{"formula": "Sn2Mg2SSe3", "sg": "P3m1", "xc": "GLLB-SC", "hole mass (harmonic mean over directions) [m_e]": 0.640}